When beta-titanium is calculated with MACE-MPA-0 (machine-learned potential) (remark: doubtful: the cell is unstable against strain in DFT), the C11 is 71.16 GPa, the C12 is 94.94 GPa and the C44 is 31.87 GPa.
We ran PBEsol on tricopper arsenide (Cu3As) in P63/mmc (remark: doubtful: the cell is unstable against strain in DFT) and found that its C11 is 54.30 GPa, its C12 is 249.6 GPa, its C13 is 69.16 GPa, its C33 is 244.2 GPa and its C44 is 19.09 GPa.
We ran SevenNet-0 (machine-learned potential) on AsKPb in P42/mmc and found that its C11 is 70.16 GPa, its C12 is 21.33 GPa, its C13 is 12.57 GPa, its C33 is 42.62 GPa and its C44 is -9.38 GPa.
When CaF4Mg in P4/mmm is calculated with PBEsol (remark: doubtful: the cell is unstable against strain in DFT), the C11 is 147.9 GPa, the C12 is 95.07 GPa, the C13 is 45.62 GPa, the C33 is 217.2 GPa and the C44 is -37.80 GPa.
We ran SevenNet-l3i5 (machine-learned potential) on LiCu3O2 in R-3m and found that its C11 is 88.09 GPa, its C12 is 86.09 GPa, its C13 is 74.76 GPa, its C33 is 89.46 GPa and its C44 is 7.28 GPa.
We ran PET-OMat-S (machine-learned potential) on L21 MnNi2Si and found that its C11 is 191.3 GPa, its C12 is 194.8 GPa and its C44 is 91.75 GPa.
When Ta in Fm-3m is calculated with PET-OMAD-S (machine-learned potential) (remark: doubtful: the cell is unstable against strain in DFT), the C11 is 109.4 GPa, the C12 is 247.3 GPa and the C44 is 25.08 GPa.
When GeTa in F-43m is calculated with PET-OMAD-S (machine-learned potential), the C11 is 114.2 GPa, the C12 is 93.50 GPa and the C44 is 0.23 GPa.
When Bi5Hf3La in P-62m is calculated with PET-OMat-S (machine-learned potential), the C11 is 42.32 GPa, the C12 is 48.45 GPa, the C13 is 31.02 GPa, the C33 is 40.22 GPa and the C44 is 9.79 GPa.
We ran PET-OMat-S (machine-learned potential) on fluorite HfH2 in Fm-3m (remark: doubtful: the cell is unstable against strain in DFT) and found that its C11 is 77.65 GPa, its C12 is 158.3 GPa and its C44 is -18.10 GPa.
We ran PBE on hafnium germanate (HfGeO4) in P-4m2 (remark: doubtful: the cell is unstable against strain in DFT) and found that its C11 is 238.9 GPa, its C12 is 259.6 GPa, its C13 is 72.78 GPa, its C33 is 179.0 GPa and its C44 is -665.4 GPa.
We ran PET-OMat-S (machine-learned potential) on RuNiPt2 in P4/mmm and found that its C11 is 182.0 GPa, its C12 is 313.4 GPa, its C13 is 165.0 GPa, its C33 is 449.8 GPa and its C44 is 109.4 GPa.
When calcium nitride fluoride (Ca2NF) in P-3m1 is calculated with PBE, the C11 is 137.4 GPa, the C12 is 45.51 GPa, the C13 is 7.65 GPa, the C33 is 151.4 GPa and the C44 is -0.30 GPa.
We ran PET-OMat-S (machine-learned potential) on ordered TiVGe0.5Si0.5 in P4mm and found that its C11 is 169.7 GPa, its C12 is 174.9 GPa, its C13 is 92.09 GPa, its C33 is 303.5 GPa and its C44 is 79.60 GPa.
We ran GFN1-xTB (tight binding) on CSi9 in R3m and found that its C11 is 12.89 GPa, its C12 is 244.7 GPa, its C13 is 68.60 GPa, its C33 is 203.6 GPa and its C44 is 15.53 GPa.
When Ag3Au3Ga2 in P-6m2 is calculated with PET-OMat-S (machine-learned potential), the C11 is 109.6 GPa, the C12 is 95.56 GPa, the C13 is 81.78 GPa, the C33 is 98.05 GPa and the C44 is -28.28 GPa.
We ran PET-MAD-S 1.6 (machine-learned potential) on CdGeNa2 in F-43m (on the lattice of Na2CdPb) and found that its C11 is 30.71 GPa, its C12 is 15.95 GPa and its C44 is -3.92 GPa.
When Tl2InVF6 in Fm-3m is calculated with PET-OMat-S (machine-learned potential), the C11 is 61.36 GPa, the C12 is 21.55 GPa and the C44 is -23.80 GPa.
We ran PET-MAD-S 1.6 (machine-learned potential) on AgAuPd2 in Fm-3m and found that its C11 is 122.8 GPa, its C12 is 131.7 GPa and its C44 is 78.48 GPa.
We ran PET-OMAD-S (machine-learned potential) on PbMgSSe in R3m and found that its C11 is 49.18 GPa, its C12 is 31.19 GPa, its C13 is 23.48 GPa, its C33 is 59.67 GPa and its C44 is -19.20 GPa.
We ran PBE+U on K2LiFeF6 in P-3m1 and found that its C11 is 46.82 GPa, its C12 is 15.22 GPa, its C13 is 4.02 GPa, its C33 is 74.07 GPa, its C44 is -14.33 GPa and its highest spin magnetic moment among all atomic sites is 4.258 μB.
We ran PET-OMat-S (machine-learned potential) on AlAsIn2N2 in P3m1 (remark: doubtful: the cell is unstable against strain in DFT) and found that its C11 is 134.7 GPa, its C12 is 69.51 GPa, its C13 is 26.12 GPa, its C33 is 93.40 GPa and its C44 is -20.79 GPa.
We ran PBEsol on Au2NiAg in F-43m (remark: doubtful: the cell is unstable against strain in DFT) and found that its C11 is 163.0 GPa, its C12 is 180.5 GPa and its C44 is 73.83 GPa.
When AlIn5Li6 in P3m1 is calculated with SevenNet-0 (machine-learned potential), the C11 is 46.95 GPa, the C12 is 29.52 GPa, the C13 is 25.66 GPa, the C33 is 52.59 GPa and the C44 is 3.97 GPa.